Computed values

HSE06-D3(BJ)//r²SCAN+rVV10 run on 2×1-reconstructed Si0.5Ge0.5(100) surface, one F per dimer atom, etch step F2(g) → F (on its neighbour Si and a further Si) + F (on its neighbour Si), with the surface's Si-Si parted (the first reaction of F2 near the Ge-Si dimer bond of (*Si)2(*SiF)GeF), initial bond lengths at one Ge site: Ge–F 1.74 Å, Ge–Si 2.40, 2.41, 2.46 Å, cell area 1.22 nm² (remark: not checked against measurements; one random arrangement of the alloy) finished: adsorption energy before reaction (negative if bound) = -0.02 eV, reaction energy (from the separated reactants to the product) = -6.02 eV
a mean-field microkinetic model on optB88-vdW//rev-vdW-DF2 (worse than guessing on published processes) run on CoCp(CO)2/SiH2I2 thermal ALD process for CoSi on Co/Si-terminated CoSi(100), doses: 10 Pa for 2 s then 100 Pa for 10 s, with 5 s purges (remark: this model missed its lab check; growth from the precursor alone may be false; the model has no sink for the precursor's carbon, so any that stays limits growth; some by-products' volatility is assumed; no growth of CoSi, with solid SiC favoured; that may be false, as this functional puts deposition too far uphill; not yet steady) finished: net Co growth per cycle (300 °C) = 0.13 atoms/nm², net Si growth per cycle (300 °C) = 0.26 atoms/nm²
PBEsol run on ZrO2 in the polar orthorhombic Pca2_1 structure with Ga replacing 6.25% and Sc replacing 6.25% of the cations, charge-balanced by vacancies on 3.12% of the O sites, zero stress, single Zr28Ga2Sc2O62 SQS, single domain, axis 1 ∥ long axis, axis 3 ∥ P (fluorite reference) (remark: not checked against measurements; the polar phase is strongly distorted; functionals disagree widely) finished: piezoelectric constant e33 = -2.19 C/m²
HSE06 on r²SCAN geometries run on a-InZnO (In:Zn = 1:2), Zn atom (bonded to 5 O at 2.00 to 2.33 Å), melt-quench model no. 1, without defects (remark: such values missed their lab check; a learned potential made the glass) finished: quadrupole coupling C_Q of ⁶⁷Zn = 22.2 MHz
r2SCAN run on Lu-doped layered hexagonal Al0.75Sc0.25N (12.5% of cation sites, layers held flat), σ = 0, single SQS configuration, Al30Sc12Lu6N48 (remark: not checked against measurements) finished: lattice constant a = 3.474 Å, lattice constant c = 4.354 Å
RPBE run on bcc Mo(110)/Cl/bcc Mo(110) junction with 7.1 Cl atoms per nm², stacking from bottom to top, close-packed rows parallel (remark: the same calculation in r2SCAN missed its lab check; an idealized interface) finished: work of separation (at the weakest cut) = 0.74 J/m²
PBEsol run on the (41-51) twin boundary in WC-type WC (remark: not checked against measurements) finished: grain boundary energy = 3.956 J/m²
r²SCAN+rVV10 run on bare (110) surface of rutile TiO2, reaction Ti(OCH3)4* + 4 H* (on O) → Ti vacancy holding 4 H + Ti(OCH3)4(g) at a top Ti atom (originally bonded to 5 O), 1.15 nm² supercell (remark: not checked against measurements; a state may be metastable; sensitive to the slab's thickness) finished: desorption energy of the etch product = 3.30 eV
r²SCAN+rVV10 run on Si(100)-(2×1), with one H on each dimer atom, etch step F2(g) → 2 F (together on a further Si), with the surface's Si-Si and Si-H parted (the first reaction of F2 near the Si-Si dimer bond of (*Si)2(*SiH)SiF), 1.18 nm² cell (remark: the saddle may be that of another motion) finished: zero-point correction to the activation barrier (from the adsorbed state) = -0.01 eV, zero-point correction to the transition-state energy (relative to the separated reactants) = -0.01 eV
PBEsol on rescaled r²SCAN geometries run on CoSi2 (No. 225), free-standing 0.75 nm thick (110) film, 4-atomic-layer slab, ordered N adsorption on the top side at a coverage of 5 × 10¹⁴ atoms/cm² (remark: not checked against measurements) finished: adsorption energy per N atom (against ½ N2, negative if bound, without zero-point energy) = -0.04 eV
B2GP-PLYP-D3(BJ)//ωB97X-D3(BJ) run on electron-impact ion-pair formation from gas-phase GeH2(GeH3) giving GeH(GeH3)⁺ and H⁻ (remark: not checked against measurements) finished: thermochemical threshold energy at 0 K = 10.07 eV
HSE06 run on SiO2/Si(111) interface, Si atom (bonded to 4 Si at 2.36 Å; 8.0 Å into the Si from the interface) in a stack (remark: one small model of the interface) finished: intrinsic-atomic-orbital (IAO) charge of Si (ground state) = 0.00 e